First-principles data

At the r2SCAN + one-dimensional multiphonon theory with HSE06 coupling level, the C_Si–S_Si center in c-silicon (net spin 1 μB at charge +1 and 0 μB at charge 0) (remark: from an extrapolated curve; other routes probably dominate; such values missed their lab check badly, and real capture can be far faster) shows a σ_p(T = 300 K) for direct multiphonon capture of a hole at a defect of charge 0 of 8.2e-15 cm².

According to rev-vdW-DF2, the band of the Si-O stretch of OH bonded to Si (3 modes per cell) at the reacting site after the step O-H* + Hf(NMe2)4 → O-Hf(NMe2)3* + HNMe2 on β-Si3N4(0001) with 6.0 OH and 6.0 NH per nm² (1.5 nm² cell) (remark: not checked against measurements; the product may have lower forms) has a surface-normal component of the infrared intensity per cell of 42 km/mol.

At the ωB97M-V/SMD//B3LYP-D4 level, OH⁻/N(CH3)4⁺ etching of the Ge-H bond of GeH3-H in water (3 further explicit waters, etchant at 1 mol/L, its parts already together, associative path) (remark: this method missed its lab check; rough, as its top isn't a saddle; ωB97M-V's barriers for Ge and SiGe are far above those from measured etch rates) shows a gas-phase electronic component of the free-energy barrier at 25 °C of 31.1 kJ mol⁻¹, an implicit-solvent correction to the activation free energy at 25 °C of 43.3 kJ mol⁻¹, a ΔZPE term of the free-energy barrier ΔG‡ at 25 °C of -1.8 kJ mol⁻¹, a thermal enthalpy correction to ΔG‡ (excluding ZPE) at 25 °C of 0.9 kJ mol⁻¹ and an entropic barrier −TΔS‡ at 25 °C of 38.9 kJ mol⁻¹.

According to HSE, an As vacancy with added NH near the interface of Al2O3 on cation-terminated In0.5Ga0.5As(001) (2.0 Å into the In0.5Ga0.5As from interface 1, the upper cation-terminated (001) face of In0.5Ga0.5As against Al2O3) (remark: one site in one model; one charge is only metastable; this method missed its lab check) has an ε(+1/0) − E_VBM, In0.5Ga0.5As of 1.28 eV, an ε(+1/-1) − E_VBM, In0.5Ga0.5As of 1.04 eV and an ε(0/-1) − E_VBM, In0.5Ga0.5As of 0.80 eV.

According to PBEsol on HSE06 geometries, the Zn_Al–V_N center in wurtzite aluminum nitride [P6_3mc, no. 186] (charge +1, spin 1/2, about Cs symmetry, nucleus: Zn with 3 N at 1.95 to 1.97 Å, part of the defect, 3.38 Å from the atom with the most spin) has a ⁶⁷Zn electric quadrupole coupling e²qQ/h of 59.4 MHz and a local spin population from Voronoi analysis of 0.122 electrons.

At the CCSD(T)//ωB97X-D3(BJ) level, gaseous GeCl2(CO) (name: carbonyldichlorogermanium) (remark: not checked against measurements) shows an adiabatic electron affinity EA_ad (anion fragments into a weakly bound complex) of 1.44 eV and a VDE (anion optimizes to a loose complex of fragments) of 1.74 eV.

According to GGA-PBEsol, the band of the Mo-O stretch of O bonded to three La and Mo (mixed with the symmetric La-O stretch of O bonded to three La and Mo; one mode per cell) at the reacting site after the step O-H* + MoO2Cl2 → O-MoO2Cl* + HCl on hydroxylated hexagonal La2O3(0001), with 10.0 OH per nm² (1.2 nm² cell) (remark: one of several forms of this termination; the product may have lower forms) has a mean bond distance of the stretching bonds of 1.822 Å.

At the r2SCAN+rVV10 level, a short-circuited NiSi2(001)/AlN(0001)/NiSi2(001) capacitor with a wurtzite film and Ni-terminated electrodes (8 cation planes thick, fluorite-type NiSi2 strained to fit the film, abrupt single-domain model, polarized from bottom to top, with one N vacancy in the outermost layer at the bottom interface, one per 75 Å², neutral cell, planes counted from the interface that the polarization points away from) (remark: not checked against measurements; an electrode reconstructed) shows an average cation charge from Bader analysis in cation layer 1 of 2.33 e, an average cation charge from Bader analysis in cation layer 2 of 2.39 e, an average cation charge from Bader analysis in cation layer 3 of 2.40 e, an average cation charge from Bader analysis in cation layer 4 of 2.39 e, an average cation charge from Bader analysis in cation layer 5 of 2.40 e and an average cation charge from Bader analysis in cation layer 6 of 2.40 e.